DFT results

1. CrMo4Zr3N8 in P3m1, [0001] axis strained uniaxially by -0.8%: GGA-PBEsol (remark: doubtful) lattice constant a 2.917 Å, lattice constant c 22.47 Å, density 8.239 g/cm³, mean distance to the nearest neighbour 2.167 Å, shortest distance from Mo to its first shell of neighbours 2.156 Å, longest distance from Mo to its first shell of neighbours 2.189 Å
2. Y2Se2HI in Pmm2, -1.5% equibiaxial strain in (010): PET-MAD-S 1.6 (machine-learned potential) energy relative to the unstrained cell 3.168 meV/atom, mean in-plane stress, positive in tension -1.427 GPa
3. CaSrSn2O6 in Fm-3m: GGA-PBE (remark: without LO-TO splitting) top optical phonon 801 cm-1
4. rutile HfO2 in P4_2/mnm: GGA-PBE calculated band gap 3.98 eV; vs observed: HfO2 (phase not stated): band gap = 5.8 eV
5. IrAgCd4Al2 in R3m: GGA-PBEsol volume 19.1 Å³/atom
6. IrSi in F-43m, under 12 GPa: MS2 density of states within about 0.2 eV of the Fermi level 0.344 states/eV per atom, mean Fermi velocity 8.841 10⁵ m/s
7. LaSi2TaO8 in I-4: LAK (remark: doubtful) mean electron mass 4.38 m_e
8. ScIn3O6 in R3: SevenNet-0 (machine-learned potential) shear modulus (Hill average) 56.43 GPa, Young's modulus (Hill average) 151.0 GPa, elastic constant C11 253.6 GPa, elastic constant C12 139.4 GPa, elastic constant C13 109.6 GPa, elastic constant C33 197.1 GPa
9. ZrTaN2 in P3m1: MACE-MPA-0 (machine-learned potential) (remark: doubtful: it relaxed to a cell whose proportions differ from the given one's by over 8%) lowest optical phonon at the zone centre (negative if imaginary) 56.03 cm⁻¹
10. SiCO4 in C2, under 7.5 GPa: GGA-PBEsol calculated smallest direct gap 4.732 eV
11. Sn3PdAu2 in P-3m1: MACE-MPA-0 (machine-learned potential) energy of formation -0.30 eV/atom
12. SiGe in Pmma, under biaxial strain of +2.4% in the (100) plane, other dimensions fixed: GGA-PBEsol mean distance to the nearest neighbour 2.426 Å, shortest distance from Ge to its first shell of neighbours 2.456 Å, longest distance from Ge to its first shell of neighbours 2.472 Å
13. Te4Se5 in P1, ordered, space group P1, 44% unlike pairs: GGA-PBEsol energy of formation 0.01 eV/atom
14. TiSn3S4Te4 in R3m, -1.6% biaxial strain in the (0001) plane: GGA-PBEsol lattice constant a 7.694 Å, lattice constant c 19.04 Å, density 5.323 g/cm³, mean distance to the nearest neighbour 2.599 Å, shortest distance from Sn to its first shell of neighbours 2.569 Å, longest distance from Sn to its first shell of neighbours 2.621 Å
15. WSi in P-6m2: GGA-PBE density of states within about 0.2 eV of the Fermi level 0.332 states/eV per atom, mean Fermi velocity 4.871 10⁵ m/s
16. AlTlH4 in I4/mcm, +1.5% equibiaxial strain in (001): CHGNet 0.3.0 (machine-learned potential) volume 11.9 Å³/atom